First-principles data

When MgZnGeSiO6 (Cc, No. 9) is calculated with revTPSS (remark: doubtful: it includes the strain energy of another functional's geometry), the formation energy is -2.21 eV per atom.